Simulation summary

| crystal | space group | case | method | reflectance at 589 nm [%] | refractive index at 589 nm | extinction coefficient at 589 nm | refractive index at 193 nm | extinction coefficient at 193 nm |
|---|---|---|---|---|---|---|---|---|
| TiSn₃SSe₇ | #6 | under biaxial strain of -2.4% in the (001) plane | r²SCAN+D3(BJ) | 28.98 | 3.088 | 0.825 | 2.031 | 2.370 |